Calculated properties

Formula, Symmetry, System, Method, Remark, Result
Nb3Ru5B2, #127, "neutral niobium-on-ruthenium antisite defect (4-fold site), 40 atoms/cell", r²SCAN, -, density of states within about 0.4 eV of the Fermi level 0.334 states/eV per atom
Pt2Ge, #139, "neutral germanium vacancy, 24 atoms/cell", HSE, -, density of states within about 0.4 eV of the Fermi level 0.289 states/eV per atom
Fe13Si3, #221, "neutral silicon vacancy, 32 atoms/cell", r²SCAN, -, density of states within about 0.4 eV of the Fermi level 0.627 states/eV per atom; spin polarisation near the Fermi level -38.99 %; net spin moment of the cell 64.9 μB; largest spin moment on one atom 2.888 μB
NbRu2Al, Fm-3m, "Mg substituting for Nb, 1 in 8", r²SCAN, -, density of states within about 0.4 eV of the Fermi level 0.406 states/eV per atom
palladium trifluoride, #167, "neutral palladium vacancy, 32 atoms/cell", LDA, -, density of states within about 0.4 eV of the Fermi level 0.830 states/eV per atom
AlB2-type BaGa2, -, "neutral barium vacancy, 24 atoms/cell", GGA-PBEsol, -, density of states within about 0.4 eV of the Fermi level 0.652 states/eV per atom
YPdAs2, #12, "gold replacing palladium, 1 out of 8", r²SCAN, "doubtful: the cells may differ in a second way, such as a distortion that only some of them made, so their differences needn't come from the stated change", density of states within about 0.4 eV of the Fermi level 0.572 states/eV per atom
NbPtCu, #187, "neutral platinum vacancy, 36 atoms/cell", HSE, -, density of states within about 0.4 eV of the Fermi level 0.419 states/eV per atom
MoVS3Se, #25, "neutral selenium-on-sulfur antisite defect (site 3 of 3), 24 atoms/cell", HSE12, "doubtful: the cells may be in different spin or electronic states, so their differences needn't come from the stated change", density of states within about 0.4 eV of the Fermi level 0.242 states/eV per atom
Ta3Sn, Pm-3n, "Si substituting for Sn, 1 in 8", r²SCAN, -, density of states within about 0.4 eV of the Fermi level 0.885 states/eV per atom
Ba8Pd3Cu, #166, "neutral native palladium interstitial, 24 atoms/cell", r2SCAN+D3(BJ)-ATM+SOC, -, density of states within about 0.4 eV of the Fermi level 0.670 states/eV per atom
Rh5Pt7, #12, "palladium replacing platinum (next to 6 Pt and 6 Rh), 1 out of 21", OFR2, -, density of states within about 0.4 eV of the Fermi level 1.595 states/eV per atom
CrCo3, #123, "zinc replacing cobalt (next to 8 Co and 4 Cr), 1 out of 24", r²SCAN, doubtful, density of states within about 0.4 eV of the Fermi level 0.861 states/eV per atom; spin polarisation near the Fermi level -38.18 %; net spin moment of the cell 37.83 μB; largest spin moment on one atom 2.549 μB
TaNi6Zn, #187, -, r2SCAN+rVV10, "doubtful: the average over energy may be far from the value at the Fermi level itself, and can even change the other way", density of states within about 0.4 eV of the Fermi level 0.811 states/eV per atom
Sc3ZrSn2N2, #156, "niobium replacing zirconium, 1 out of 4", r²SCAN, -, density of states within about 0.4 eV of the Fermi level 0.368 states/eV per atom
ZrRu2Ge2, #139, -, r²SCAN, -, density of states within about 0.4 eV of the Fermi level 0.419 states/eV per atom; shear modulus (Hill average) 63.33 GPa; Young's modulus (Hill average) 170.2 GPa; elastic constant C11 256.5 GPa; elastic constant C12 151.2 GPa; elastic constant C13 133.4 GPa